First-principles data

| Formula | Space group | Case | Functional | Remark | Result |
|---|---|---|---|---|---|
| amorphous-phase Ga$_2$O$_3$ | - | O atom (neighbours Ga at 1.80 Å (which has 4 O), Ga at 1.81 Å (5 O), Ga at 1.93 Å (5 O); H at 2.21 Å; 2.21 Å from the defect) at interstitial H (charge 0; as H on metal; nearest metals Ga at 1.8 Å, Ga at 2.2 Å, Ga at 2.6 Å, Ga at 2.8 Å and Ga at 3.4 Å) | LAK on r²SCAN geometries | a learned potential made the glass; this form is never the stable one in HSE06 | isotropic ¹⁷O hyperfine coupling -32.2 MHz; principal ¹⁷O hyperfine value (smallest in size) -23.3 MHz; principal ¹⁷O hyperfine value (middle in size) -23.5 MHz; principal ¹⁷O hyperfine value (largest in size) -49.8 MHz |
| (0001) face of 4H-SiC with a single OH on every outermost silicon | - | reaction O-H* + MoF6 → O-MoF5* + HF, surface cell area 0.98 nm², p = 10 Pa | transition-state theory on HSE06-D3(BJ)//r²SCAN+rVV10 | r2SCAN+rVV10 missed its lab check on sticking probabilities; a higher saddle may lie on the way; an electron probably moves on adsorption; its electronic state is in doubt; on the hexagonally stacked one of this polytype's two terraces | Arrhenius activation energy of the reaction from the adsorbed state (250 °C) 0.15 eV; log10 of the rate constant of the reaction from the adsorbed state in s⁻¹ (250 °C) 8.4 |
| SiCO glass without hydrogen (carbon content 9 at.%, represented by Si$_{42}$C$_{10}$O$_{64}$) | - | reaction Si-C + NH3 → Si-NH2 + H-C of one molecule with one Si-C bond, at one 1.96 Å bond picked for a low product, with the attacked Si bonded to 3 O and 1 C, and the leaving C to 4 Si at angles of 105°, 106° and 127° to the bond | r²SCAN on r²SCAN+rVV10 geometries | barely checked against measurements; the glass is a bond-switching model; probably about 0.2 eV too low, to judge by coupled cluster on molecules; the highest of 3 saddles; a higher saddle may lie on the way | transition-state energy (relative to the free gas and the empty glass) 1.84 eV |
| addition reaction WO$_2$Cl$_2$ + HI → WO(OH)Cl$_2$I in the gas phase | - | - | transition-state theory with Eckart tunneling on ωB97M-V//ωB97X-D3(BJ) | not checked against measurements; part of the path wasn't followed, so the barrier may be higher; may be far slower at low pressure | log10 of the reaction probability per collision (100 °C, high-pressure limit) -10.8; log10 of the reaction probability per collision (200 °C, high-pressure limit) -9.5; log10 of the reaction probability per collision (300 °C, high-pressure limit) -8.5; log10 of the reaction probability per collision (400 °C, high-pressure limit) -7.9 |
| gaseous Ru(O2CH)2⁻ | - | doublet, anion of: bis(formato)ruthenium | ωB97X-D3(BJ) | a ground state's spin is unsure | zero-point energy 1.280 eV |
| (101)-oriented α-cristobalite SiO$_2$ with a single-silanol surface concentration of 4.9 × 10¹⁴ cm⁻² | - | surface O atom (bonded to Si, and to Hf of the adsorbate; 0.3 Å below the adsorbate-free surface's top heavy atom) beside the adsorbed product of the step O-H* + HfI4 → O-HfI3* + HI, areal coverage of 0.61 per square nanometer | PBEsol ΔSCF on r²SCAN+rVV10 geometries | its lab check passed, but had no case like this; the product may have lower forms | core-level O 1s binding energy (from the vacuum level of the adsorbate-free surface, calibrated to one measured line) 537.14 eV; core-level O 1s binding-energy shift (relative to the substrate's own line) -0.80 eV |
| amorphous InGaZnO4 (cooled at 270 K/ps) | - | O atom (neighbours Ga at 1.99 Å (which has 5 O), In at 2.06 Å (4 O), In at 2.07 Å (5 O); 3.16 Å from the defect) at an O vacancy (charge 0; the missing O was bonded to 2 In, 1 Ga and 1 Zn; nearest metals Zn at 1.8 Å, In at 1.9 Å, In at 2.7 Å, Ga at 3.3 Å and Ga at 3.5 Å) | r²SCAN ΔSCF | not checked against measurements; a learned potential made the glass; includes a lasting rearrangement of the glass | core-level O 1s binding-energy shift (relative to its element's mean in the defect-free film) -0.10 eV |
| gaseous ReBr | - | name: rhenium monobromide | PBE0-D3(BJ)//ωB97X-D3(BJ) | a ground state's spin is unsure | electronic energy of the quintet relative to the septet 0.29 eV |
| a-In–Ga–Zn–O with cation ratio In:Ga:Zn = 3:1:1 | - | O atom (neighbours Ga at 1.87 Å (which has 4 O), Zn at 1.92 Å (4 O), In at 2.10 Å (5 O), Zn at 2.31 Å (4 O)), pristine structure from quench run 3, 1 eV line broadening, absolute energy scale set by the measured peak of ZnO | r²SCAN with a full core hole | not checked against measurements; a learned potential made the glass | peak cross-section of the O K-edge absorption (1st of 3 peaks) 1.30 Mb; peak cross-section of the O K-edge absorption (2nd of 3 peaks) 0.95 Mb; peak cross-section of the O K-edge absorption (3rd of 3 peaks) 0.45 Mb |
| vitreous HfSiO$_4$ | - | reaction Hf-O + HCl → Hf-Cl + H-O of one molecule with one Hf-O bond, at one 1.99 Å bond selected for a low transition-state energy, attacked Hf coordinated by 5 O, leaving O by 1 Si and 1 Hf, Hf–O–Si angle 109° | r²SCAN+rVV10 | this method missed its lab check on reaction energies; a learned potential made the glass; other bonds change too; the search is unsure in glasses with a metal; the attacked bond doesn't fully break | free energy of reaction (each gas at 1 bar, 25 °C) -0.25 eV; free energy of reaction (each gas at 1 bar, 400 °C) 0.32 eV; free energy of reaction (each gas at 1 bar, 900 °C) 1.05 eV |
| BaAl$_2$Ge$_2$ | I4/mmm, tetragonal | r2SCAN lattice parameters and atomic positions | r²SCAN+SOC + Boltzmann transport with a constant mean free path | the same calculation in r2SCAN missed its lab check | ordinary weak-field Hall coefficient at 295 K (negative if electron-like) (field along a) 22.5 ×10⁻¹⁰ m³/C; ordinary weak-field Hall coefficient at 295 K (negative if electron-like) (field along c) -5.46 ×10⁻¹⁰ m³/C; ordinary weak-field Hall coefficient at 295 K (negative if electron-like) (averaged over directions) 13.2 ×10⁻¹⁰ m³/C |
| bare tetragonal W2N(001), of the β-Mo2N type | - | reaction MoO2Cl2 → MoO2Cl* + Cl*, surface cell area 1.46 nm², p = 10 Pa | transition-state theory on r²SCAN+rVV10 | this method missed its lab check on sticking probabilities; a lower path may exist; the product is barely a minimum; the slab has a lower form | log10 of the reverse rate constant in s⁻¹ (250 °C) 12.2 |
| ferroelectric o-phase (Pca21) Hf$_{0.5}$Zr$_{0.5}$O$_2$ (001) layer between two grounded Mo (110) contacts | - | 8 cation planes thick, ordered alloy, bcc Mo strained to fit the film, abrupt single-domain model, polarization counted from cubic fluorite, with 1/6 O removed for each outermost cation at its top interface, polarized away from the top interface | r²SCAN+rVV10 | not checked against measurements; includes any change in the interface's reconstruction | energy change from the stoichiometric interface (relative to O2 at 0 K, uncorrected) 4.50 eV per O removed |
| SiBr$_2$ + H⁺ dissociation channel of isolated SiHBr$_2$⁺ | - | - | ωB97M-V//ωB97X-D3(BJ) | not checked against measurements | dissociation energy at 0 K 7.79 eV |
| LaCl3(10-10) | - | reaction La* + 3 Cl* + THF(g) → La vacancy + LaCl3(THF)(g) at a top La atom (originally bonded to 8 Cl), 1.96 nm² cell | RPBE//r²SCAN+rVV10 | not checked against measurements | overall reaction energy per atom removed 1.34 eV |
| NbAl3 | I4/mmm | (110) surface, outer planes as cut: Al2/AlNb/Al2/AlNb at depths of 0.0/1.4/2.7/4.1 Å, axes: 3.8 × 3.8 × 8.6 Å | RPBE//rev-vdW-DF2 | not checked against measurements | work function 3.84 eV |
| RhO(chd) adsorbed on Rh(211) | - | chd: 1,3-cyclohexadiene | rev-vdW-DF2 | this method missed its lab check | formation energy (against Rh(s), CH4(g), H2O(g) and H2(g)) 4.54 eV |
| reaction NH* → H* + N* on Sc/Si-terminated ScSi(010) (axes c < a < b) | - | - | r²SCAN+rVV10//rev-vdW-DF2 | the same calculation in rev-vdW-DF2 missed its lab check; the program warned about an electronic state | activation barrier from the adsorbed reactant 1.42 eV |
| chlorine–iodine neutral-atom pair in isolation | - | lowest potential curve found, separated-atom asymptote set to zero | scalar-relativistic r²SCAN | not checked against measurements | interaction energy (0.25 Å apart) 9367.7 eV; interaction energy (0.3 Å apart) 6236.8 eV; interaction energy (0.35 Å apart) 4213.9 eV; interaction energy (0.4 Å apart) 2958.8 eV; interaction energy (0.45 Å apart) 2152.9 eV; interaction energy (0.5 Å apart) 1617.0 eV |
| reaction TiCl4* + SiCl3* → TiCl3* + SiCl4* on Si-terminated TiSi(210) (axes b < c < a) | - | - | harmonic transition-state theory on optB88-vdW//rev-vdW-DF2 | the same calculation in rev-vdW-DF2 missed its lab check on barriers | log10 of the forward rate constant in s⁻¹ (200 °C, per site at unit coverages) -9.1; log10 of the forward rate constant in s⁻¹ (300 °C, per site at unit coverages) -5.3; log10 of the forward rate constant in s⁻¹ (400 °C, per site at unit coverages) -2.7; log10 of the backward rate constant in s⁻¹ (300 °C, per site at unit coverages) 8.0 |
| vacant O site in amorphous Ga–Zn oxide (Ga:Zn = 1:5) | - | model 4 (150 atoms/cell) | HSE | a learned potential made the glass; not checked against measurements; the RPA puts such levels lower in energy | transition level below conduction band (+2/0, between each charge's most stable site) 0.12 eV |
| O(2×1)/Mo(110) with threefold-hollow adsorption at θ_O = 0.5 | - | surface Mo atom (bonded to H, O and 10 Mo, and to S of the adsorbate; 1.1 Å below the adsorbate-free surface's top heavy atom) beside reacted MeSH (split into CH3S (on Mo) and H (on Mo)), areal coverage of 0.89 per square nanometer | RPBE ΔSCF on r²SCAN+rVV10 geometries | its lab check passed, but had no case like this; other products may be lower | core-level Mo 3d5/2 binding energy (from the Fermi level, calibrated to one measured line) 228.14 eV; core-level Mo 3d5/2 binding-energy shift (relative to the substrate's own line) 0.24 eV |
| rhombohedral bismuth(III) telluride | - | C replacing Te (CTe), 6c site, 3 Bi and 2 Te neighbors at an average distance of 3.36 Å | HSE | may be too deep; this method missed its lab check on levels | zero phonon line (electron capture at charge -1) 0.50 eV; relaxation energy (electron capture at charge -1) 0.36 eV; mean phonon energy (electron capture at charge -1) 14 meV; lower bound on the Huang Rhys factor (electron capture at charge -1) 26.1; classical barrier to nonradiative capture (electron capture at charge -1) 0.01 eV |
| bare Pt(111) slab | - | one impact of a neutral 6.8 eV Xe atom, impact at 30° to the surface normal on a slab at 0 K, incoming line at perpendicular distances of 1.00 and 1.90 Å from two uppermost Pt atoms, depth positive below the highest host atom and negative above | r²SCAN molecular dynamics | one trajectory, not a mean | kinetic energy of the slab (at 1.3 fs) 0.00 eV; kinetic energy of the slab (at 24 fs) 0.00 eV; kinetic energy of the slab (at 44.4 fs) 0.00 eV; kinetic energy of the slab (at 64.9 fs) 0.00 eV; kinetic energy of the slab (at 86.4 fs) 0.06 eV; kinetic energy of the slab (at 107.2 fs) 1.00 eV |